DFT results

We ran LAK on ordered BaTe$_{0.25}$Se$_{0.75}$ (space group Pm$\bar{3}$m) and found that its Poisson's ratio (Hill) is 0.254, its longitudinal wave speed c$_{L}$ in a polycrystal is 3.707 km/s, its transverse sound velocity v$_{t}$ of the polycrystalline aggregate is 2.129 km/s and its Θ$_{D}$ (elastic) is 206.0 K.